crystal  symmetry  theory  remark  result
rhombohedral AlCaPtSr  #160  mBEEF  -  mean atomic volume 31.6 Å3/atom
cubic AgGaY2  #225  SCAN  doubtful: it includes the strain energy of another functional's geometry  E_form -0.59 eV/atom